Simulation summary

Y<sub>3</sub>GaS<sub>6</sub>(1 1 0) slab (No. 36), top layer S, then Y, S and S
functional: r²SCAN
surface energy: 0.6 J/m²

NaNd<sub>2</sub>OsO<sub>6</sub>(0 0 1) slab (No. 14), top layer half a plane of Nd, then O, O, O, NaOs, O, O, O, 2 Nd and O
functional: r²SCAN
surface energy: 1.7 J/m²

NdMnGeH(1 0 0) slab (No. 129), top layer NdMnGeH, then NdMnGeH
functional: r²SCAN
surface energy: 1.5 J/m²

SrZn2As2 (P-3m1), (10-12) surface, ending in half a plane of Sr over Zn
functional: r²SCAN
surface energy: 0.7 J/m²

EuCuIn4 (Cmcm), (112) surface, ending in In over Cu
functional: r²SCAN
surface energy: 0.7 J/m²

MnAlGe(0 1 3) slab (No. 62), top layer MnAlGe, then MnAlGe
functional: r²SCAN
surface energy: 0.9 J/m²

Sc2GeO5 (C2/c), (110) surface, ending in O over Ge
functional: r²SCAN
surface energy: 1.0 J/m²

X2-Y2SiO5 (C2/c), (110) surface, ending in SiO2 over O
functional: r²SCAN
surface energy: 1.3 J/m²

ZrIrSi(0 0 1) slab (No. 62), top layer Zr, then Si
functional: r²SCAN
surface energy: 2.6 J/m²

MoSn2 (P6222), (10-11) surface, ending in Sn over Sn and MoSn
functional: r²SCAN
surface energy: 1.1 J/m²

Ba<sub>4</sub>Hf<sub>3</sub>O<sub>10</sub>(1 0 0) slab (No. 139), top layer Ba<sub>4</sub>Hf<sub>3</sub>O<sub>10</sub>, then Ba<sub>4</sub>Hf<sub>3</sub>O<sub>10</sub>
functional: r²SCAN
surface energy: 1.1 J/m²

Ca6In2O (Fm-3m), (110) surface, ending in 2 Ca over Ca2In2O
functional: r²SCAN
surface energy: 0.9 J/m²

CdZnSe<sub>2</sub>(1 0 0) slab (No. 31), top layer CdZnSe<sub>2</sub>, then CdZnSe<sub>2</sub>
functional: r2SCAN+rVV10
surface energy: 0.4 J/m²

Sr2Cu2CoO2Se2 (I4/mmm), (001) surface, ending in half a plane of Cu over Se
functional: r²SCAN
surface energy: 0.8 J/m²

FeI<sub>2</sub>(0 0 1) slab (No. 12), top layer I, then Fe
functional: r2SCAN+U+rVV10
surface energy: 0.1 J/m²

orthorhombic CsCaI<sub>3</sub>(0 1 0) slab (No. 62), top layer half a plane of CsI, then I
functional: r2SCAN+rVV10
surface energy: 0.3 J/m²

Ce<sub>3</sub>Ga<sub>4</sub>Cl(1 0 1) slab (No. 140), top layer half a plane of Cl, then Ga
functional: r²SCAN
surface energy: 1.1 J/m²

YbCd<sub>2</sub>Sb<sub>2</sub>(0001) slab (No. 164), top layer Cd, then Sb
functional: r2SCAN+rVV10
surface energy: 0.6 J/m²

La<sub>4</sub>As<sub>2</sub>O<sub>3</sub>S<sub>6</sub>(1 0 0) slab (No. 45), top layer As (out of AsS), then S, S, S (out of AsS) and La
functional: r²SCAN
surface energy: 0.6 J/m²

HfZrAs2Te2 (Imm2), (010) surface, ending in As over HfZrTe2
functional: r²SCAN
surface energy: 0.4 J/m²

Li<sub>3</sub>Al<sub>2</sub>(0001) slab (No. 166), top layer half a plane of Li, then Li and Al
functional: r²SCAN
surface energy: 0.7 J/m²

hexagonal NbSi<sub>2</sub>(10-10) slab, top layer half a plane of Nb, then 2 Si
functional: r²SCAN
surface energy: 2.3 J/m²

BiCuPtS<sub>3</sub>(0 1 0) slab (No. 19), top layer BiCuPtS<sub>3</sub>, then BiCuPtS<sub>3</sub>
functional: r²SCAN
surface energy: 0.7 J/m²

δ-SrSiO<sub>3</sub>(0 0 1) slab, top layer 2 O, then O
functional: r²SCAN
surface energy: 0.5 J/m²